- hexagonal SnSbF in P-6m2, #187, at 2 GPa: PBE+D3(BJ) density of states N(E) averaged over approximately EF ± 0.2 eV 0.455 states/eV per atom, avg. Fermi velocity vF 7.210 10⁵ m/s
- Cu3Au-type Ni3Pt: WC density of states N(E) averaged over approximately EF ± 0.2 eV 1.616 states/eV per atom, avg. Fermi velocity vF 2.567 10⁵ m/s, electron spin polarization in an energy window around EF -60.13 %, maximum atom-resolved spin moment 0.690 μB